Simulation summary

crystal; space group; functional; volume [Å3/atom]
trigonal Ca2YS3; P-3m1; SCAN+rVV10; 22